Task: estimate the r2SCAN result for the (201) surface plane of Ti<sub>4</sub>VNi<sub>2</sub>Cu [P4/mmm].
Answer: work function 4.13 eV